Q: What does r2SCAN+D4 give for monoclinic BiTmTe₃ [P2₁/m] (remark: 4f moments left out)?
A: The net spin moment is 0.0 μ_B/atom.

Q: What does r2SCAN+rVV10 give for ZnZrB4C16N16 [P-3m1] (remark: the magnetic order is undecided)?
A: The net spin moment is 0.1 μ_B/atom.

Task: estimate the r2SCAN result for cubic ordered VW₀.₅Mo₀.₅ [Fm3̄m].
Answer: net spin moment 0.0 μ_B/atom

Task: estimate the r2SCAN result for Fe3ZrO8 [Immm].
Answer: net spin moment 0.0 μ_B/atom

Q: What does r2SCAN+rVV10 give for tetragonal Zn₂SiSe₄ [I4̄]?
A: The net spin moment is 0.0 μ_B/atom.

Q: What does r2SCAN+rVV10 give for orthorhombic UYTe₆ [Amm2] (remark: the magnetic order is undecided)?
A: The net spin moment is 0.3 μ_B/atom.

Q: What does r2SCAN give for Y2Be2SiO7 [P-421m]?
A: The net spin moment is 0.0 μ_B/atom.

Task: estimate the r2SCAN result for rhombohedral NiHgO₂ [R3̄m].
Answer: net spin moment 0.0 μ_B/atom

Q: What does r2SCAN give for cubic SnMg₆O₈ [Fm3̄m]?
A: The net spin moment is 0.0 μ_B/atom.

Task: estimate the r2SCAN result for monoclinic Mn₃O₆H [Cm].
Answer: net spin moment 0.4 μ_B/atom

Task: estimate the r2SCAN result for monoclinic VZr₄Ca₇O₁₆ [Cm] (remark: the magnetic order is undecided).
Answer: net spin moment 0.1 μ_B/atom

Task: estimate the r2SCAN result for orthorhombic CuPd₂Sr₃ [Pnma].
Answer: net spin moment 0.0 μ_B/atom

Task: estimate the r2SCAN result for Cu2MgInSe4 [I-4].
Answer: net spin moment 0.0 μ_B/atom

Task: estimate the r2SCAN result for La2CCl [R-3m].
Answer: net spin moment 0.0 μ_B/atom

Task: estimate the r2SCAN result for CuZn18W17N36 [P3m1] (remark: the magnetic order is undecided).
Answer: net spin moment 0.0 μ_B/atom

Task: estimate the r2SCAN result for monoclinic Rh₁₅NbCo₈S₃₂ [Cm].
Answer: net spin moment 0.0 μ_B/atom